First-principles data

Within r²SCAN, CuYSi2 [Cmcm, no. 63] is found to have a crystal density of 5.14 g/cm³, a formation energy with respect to competing phases of 39 meV/atom and an electronic density of states at the Fermi level N(E_F) of 0.20 per eV per atom. Sn2MnO6 [Pbcn, no. 60] was studied in r2SCAN+U, where its rigidity modulus equals 104 GPa and its Young's modulus E equals 267 GPa. Within r2SCAN+rVV10, Bi3SbTe6 [R-3m, no. 166] is found to have a total magnetic moment per atom of 0.00 Bohr magnetons per atom. The (210) surface of B2 RuGa [Pm-3m] was studied in r²SCAN, where its vacuum work function equals 4.42 eV. ScGe3Te6 [P2_1/m, no. 11] was studied in r2SCAN+rVV10, where its compression modulus equals 25 GPa. Ti5N4 [I4/m] was studied in r²SCAN, where its volume equals 10.5 Å3/atom. Lu4LiGe4 [Pnma, no. 62] was studied in r²SCAN, where its volume equals 20.8 Å3/atom. Within r²SCAN, Sc3Bi2Te [I4/mmm] is found to have a rigidity modulus of 38 GPa and a Young's modulus E of 96 GPa. Ti2PbO6 [P-31m, no. 162] was studied in r²SCAN, where its formation energy equals -2.52 eV/atom. orthorhombic ZnGeN2 [Pna21] was studied in r²SCAN, where its crystal density equals 6.05 g/cm³, its formation energy with respect to competing phases equals -231 meV/atom and its cohesive energy (E_coh) equals 4.04 eV/atom. RhBiSe [P2_13, no. 198] (temperature: 600, bands: hse06, carriers: holes, doping: 19) was studied in phonons at Γ and the response to a field (r2SCAN), where its static dielectric constant used in AMSET equals 35.0 and its effective phonon energy for polar optical scattering equals 20 meV. wurtzite CoO [P6_3mc, no. 186] was studied in Boltzmann equation in r2SCAN+U, where its relative contribution of phonon coherences to the lattice thermal conductivity at 300 K (BTE, r2SCAN+U) equals 0.13 % and its mean relative phonon linewidth at 300 K (r2SCAN+U) equals 0.7 %. Within r2SCAN+rVV10, the (210) surface of Tm2Hg [Pnma] is found to have a surface formation energy of 1.43 J m⁻². Within the bands' velocities (r2SCAN, with PBEsol's spin-orbit correction), Sn3Ti5 [P6_3/mcm, no. 193] is found to have an unscreened free-carrier plasma energy (r2SCAN meta-GGA, any SOC correction included) of 2.07 eV. Within r²SCAN, alpha-MgSO4 is found to have a total magnetic moment per atom of 0.00 Bohr magnetons per atom. KGa3 [I-4m2] was studied in r²SCAN, where its crystal density equals 4.34 g/cm³ and its cohesive energy (E_coh) equals 2.57 eV/atom. Within Boltzmann equation in r2SCAN, AlCsF4 [P-62m, no. 189] is found to have a proportion of κ_L due to wave-like phonon tunnelling at 300 K (Boltzmann equation, r2SCAN) of 14.42 %, a r2SCAN anisotropy ratio (max/min) of the lattice thermal conductivity κ_L at 300 K of 7.05, a lattice thermal conductivity along the least conductive direction at 300 K (r2SCAN) of 0.60 W/m·K, a mode-averaged phonon linewidth normalized by frequency at 300 K with the r2SCAN meta-GGA of 4.2 % and an average lattice thermal conductivity at 300 K from the Boltzmann transport equation with r2SCAN of 1.80 W/m·K. BeHg3Te4 [P-43m, no. 215] was studied in HSE, where its computed E_g (direct) equals 0.85 eV. Within r²SCAN, HgLa2S4 [I-42d, no. 122] is found to have a computed energy gap of 1.62 eV. A (01-11) slab of Cu2PbSiS4 [P3_221, no. 154] was studied in r²SCAN (remark: may be polar), where its surface formation energy equals 0.43 J m⁻². Within r²SCAN, a (111) slab of Ga3Fe13 [Pm-3m, no. 221] is found to have a surface formation energy of 2.33 J m⁻². Within r2SCAN+rVV10, Zr2Se3S3 [Pm, no. 6] is found to have a volume of 22.9 Å3/atom. Within r²SCAN, Ni6BeSi [P4/mmm] is found to have a rigidity modulus of 105 GPa and a Young's modulus E of 273 GPa. Within TASK, CaBaBr4 [P2/c, no. 13] is found to have a computed energy gap of 6.73 eV. Within r²SCAN, CdCuPr [P-62m, no. 189] (remark: 4f moments left out) is found to have a total magnetic moment per atom of 0.00 Bohr magnetons per atom. In experiments on AgGaSe2 (I-42d), the band gap is 1.8 eV and the density is 5.84 g/cm³ (chalcopyrite, X-ray). Within HSEsol, chalcopyrite AgGaSe2 [I-42d] is found to have a computed E_g (direct) of 1.35 eV, a crystal density of 5.77 g/cm³ and a formation energy with respect to competing phases of -60 meV/atom. Within r2SCAN+rVV10, In4AsP3 [Amm2, no. 38] is found to have a lattice thermal conductivity along the a axis at 300 K from the Boltzmann transport equation with r2SCAN of 37.14 W/m·K, a phonon thermal conductivity along b at 300 K from r²SCAN Boltzmann transport calculations of 33.14 W/m·K, a r2SCAN BTE lattice thermal conductivity along c at 300 K of 34.19 W/m·K, a phonon mean free path at 50% cumulative lattice thermal conductivity at 300 K (BTE, r2SCAN) of 610.0 nm, a lattice contribution to the thermal conductivity at 300 K (directional average, single isotope per element, r2SCAN + BTE) of 34.95 W/m·K and a four-phonon contribution to the total scattering rate of heat-carrying phonons at 300 K (BTE, r2SCAN) of 29.7 %. A (11-21) slab of W5N6 [P6_3/mcm, no. 193] was studied in r²SCAN, where its vacuum work function equals 4.52 eV. PdZrGe [Pnma, no. 62] was studied in r²SCAN, where its majority-minus-minority spin polarisation of the current equals 0.00 %, its lowest Drude plasma frequency in any crystal direction equals 0.83 eV, its max. eigenvalue of the ω_p tensor equals 1.11 eV, its ρλ equals 183.1 10⁻¹⁶ Ω m², its ρ_0λ along the optimal transport axis equals 130.5 10⁻¹⁶ Ω m² and its resistivity times electron mean free path along the axis where the product is largest equals 239.0 10⁻¹⁶ Ω m². HfSe2S [P-1, no. 2] was studied in rev-vdW-DF2, where its total magnetic moment per atom equals 0.00 Bohr magnetons per atom. Hf5LuSi4 [Amm2, no. 38] was studied in r²SCAN, where its bulk resistivity at room temperature equals 52.0 μΩ cm. CdZn3Te4 [P-43m] was studied in strained cells' levels (r2SCAN, without spin-orbit coupling), where its electron DP constant equals 6.5 eV.